compound & system & method & remark & result \\
\hline
attack by H$_2$O$_2$, with retention of its O–O bond, that ruptures the Ge–O bond of a GeF$_3$-OGe(OH)$_3$ cluster representing GeO$_2$ in aqueous medium & 1 M etchant, 3 more waters treated explicitly, associative channel & LC-ωPBE-D3(BJ)/SMD//B3LYP-D4 & this method missed its lab check & relative free energy ΔG of the adduct IM5 at 25 °C (separated reactants taken as zero) 2.7 kJ/mol; ΔG(TS6, Ge–O cleavage) vs. separated reactants at 25 °C 10.8 kJ/mol; Gibbs free energy change from the separated reactants to the product complex at 25 °C -12.1 kJ/mol \\
HF-mediated Si–N bond breaking with H$_3$O⁺ participation in the Si(NH$_2$)F$_2$-NH$_2$ cluster model of SiN_x in aqueous media & 1 M pre-complexed etchant, +3 explicit H2O, associative route & DLPNO-CCSD(T)/CBS//B3LYP-D4 plus ωB97M-V/SMD solvation & this method missed its lab check & relative free energy ΔG of the adduct IM5 at 25 °C (separated reactants taken as zero) -128.7 kJ/mol; Gibbs free energy at 25 °C of the fifth transition structure (breaking Si–N bond) referenced to the infinitely separated reactants -69.3 kJ/mol; Gibbs free energy change from the separated reactants to the product complex at 25 °C -155.3 kJ/mol \\
hydrolytic Si–N scission by the acid H$_3$O⁺(aq) in a Si(NH$_2$)$_2$F-NH$_2$ cluster representing silicon nitride & 1 M etchant, 3 more waters treated explicitly, associative channel & LC-ωPBE-D3(BJ)/SMD//B3LYP-D4 & this method missed its lab check & relative free energy ΔG of the adduct IM5 at 25 °C (separated reactants taken as zero) -52.9 kJ/mol; G(TS5) − G(separated reactants) at 25 °C for the step with 3 H transfers -45.7 kJ/mol; Gibbs free energy of intermediate 6 (adduct) relative to the separated reactants at 25 °C -127.9 kJ/mol; ΔG(TS6, Si–N cleavage) vs. separated reactants at 25 °C -85.0 kJ/mol; Gibbs free energy change from the separated reactants to the product complex at 25 °C -124.4 kJ/mol \\
aqueous-phase reaction in which HO$_2$⁻ oxidizes the Ge-Ge bond of the germanium model cluster GeF$_3$-GeH$_3$ & explicit solvation by 3 extra waters, 1 molar etchant, oxidation in more than one elementary step & LC-ωPBE-D3(BJ)/SMD//B3LYP-D4 & this method missed its lab check & relative free energy ΔG of the adduct IM5 at 25 °C (separated reactants taken as zero) 13.2 kJ/mol; Gibbs energy of the sixth transition state relative to the separated reactants (Ge-O forms, Ge-Ge breaks and Ge-O breaks, 25 °C) 32.9 kJ/mol; Gibbs energy of the sixth intermediate relative to the separated reactants (with the bond broken and nothing in its place, 25 °C) -39.6 kJ/mol; Gibbs energy of the seventh transition state relative to the separated reactants (Ge-O forms, O-O breaks and H transfer, 25 °C) 67.5 kJ/mol; Gibbs free energy change from the separated reactants to the product complex at 25 °C -432.9 kJ/mol \\